* freestanding ZrO₂ membrane with (110) faces and 8 cation layers, derived from the monoclinic P21/c polymorph, double-sided H₂O adsorption, 5 per side per 39 Å² cell: r²SCAN+rVV10 (remark: not checked against measurements) average M–OH bond length for surface OH coordinated to 3 cations 2.28 Å, avg. OH Bader charge (at the surface, bound to 3 cations) -0.71 e, average net Bader charge of surface H₂O not coordinated to any cation 0.00 e, mean cation–H₂O bond distance for 1-fold coordinated H₂O at the surface 2.23 Å, average q_Bader of surface H₂O bound to 1 cation -0.02 e
* free-standing (112) slab of tetragonal (P42/nmc) Hf₀.₅Zr₀.₅O₂ with 8 cation layers, indexing cell: 3.6 × 3.6 × 5.2 Å, cation order: alternating Hf/Zr planes, H₂O coverage: 5 per 37 Å² cell on each face: r²SCAN+rVV10 (remark: not checked against measurements; the film left that phase as it relaxed, and what it became depends on the search) average M–OH bond length for surface OH coordinated to 3 cations 2.24 Å, avg. OH Bader charge (at the surface, bound to 3 cations) -0.69 e, average net Bader charge of surface H₂O not coordinated to any cation -0.01 e, mean cation–H₂O bond distance for 1-fold coordinated H₂O at the surface 2.22 Å, average q_Bader of surface H₂O bound to 1 cation -0.01 e
* a free-standing (011) film of 8 cation layers cut from monoclinic (P21/c) HfO2, with 2 H2O taken up on each face per 37 Å² cell: r²SCAN+rVV10 (remark: not checked against measurements) average M–OH bond length for surface OH coordinated to 3 cations 2.25 Å, avg. OH Bader charge (at the surface, bound to 3 cations) -0.69 e